Computed values

Compound; Symmetry; System; Functional; Result
half-Heusler TiNiSi; -; -; DFT (PBEsol); lowest zone-center optical phonon frequency (negative if imaginary) 304.1 cm⁻¹
ordered GaP0.8As0.2; #44; -; DFT (PBE); lowest zone-center optical phonon frequency (negative if imaginary) 72.63 cm⁻¹
fluorite-type Al2Cu; #225; (001) plane strained biaxially by -3%, remaining dimensions unchanged; PET-OMAD-S (machine-learned potential); lowest zone-center optical phonon frequency (negative if imaginary) 287.9 cm⁻¹
Y2In5N7; #166; -; PET-MAD-S 1.6 (machine-learned potential); lowest zone-center optical phonon frequency (negative if imaginary) 54.17 cm⁻¹
IrNi3Si8; Cmmm; -; GFN1-xTB (tight binding); lowest zone-center optical phonon frequency (negative if imaginary) -105.8 cm⁻¹
Zn3S2Se; #44; (010) plane strained biaxially by -3%, remaining dimensions unchanged; DFT (PBEsol); "lowest zone-center optical phonon frequency (negative if imaginary) 67.36 cm⁻¹; average ε∞ 6.463; directionally averaged long-wavelength refractive index 2.542"
KBiZr2O6; #38; -; SevenNet-l3i5+D3(BJ) (machine-learned potential); lowest zone-center optical phonon frequency (negative if imaginary) -32.92 cm⁻¹
wurtzite GaSb; -; -; PET-MAD-S 1.6 (machine-learned potential); lowest zone-center optical phonon frequency (negative if imaginary) 49.66 cm⁻¹
AgCuSe; Cmcm; -; PBEsol+U; lowest zone-center optical phonon frequency (negative if imaginary) 17.27 cm⁻¹
Al4ISe2S; #8; -; PET-MAD-S 1.6 (machine-learned potential); lowest zone-center optical phonon frequency (negative if imaginary) -79.86 cm⁻¹
YScLa2O6; #164; -; MACE-MPA-0 (machine-learned potential); lowest zone-center optical phonon frequency (negative if imaginary) -209.6 cm⁻¹
GeSi5; #44; -; DFT (PBE); lowest zone-center optical phonon frequency (negative if imaginary) 118.5 cm⁻¹
GeSi5N8; Pm; -1.5% uniaxial strain along [010]; PET-MAD-S 1.6 (machine-learned potential); lowest zone-center optical phonon frequency (negative if imaginary) 159.1 cm⁻¹
BiTeI; -; atomically thin sheet, in-plane strain: +1.5%, biaxial; DFT-LDA; lowest zone-center optical phonon frequency (negative if imaginary) 71.45 cm⁻¹
HfWSe2Te2; #10; -; MACE-MPA-0 (machine-learned potential); lowest zone-center optical phonon frequency (negative if imaginary) -46.79 cm⁻¹
Li2O; #224; -; WC; lowest zone-center optical phonon frequency (negative if imaginary) -106.5 cm⁻¹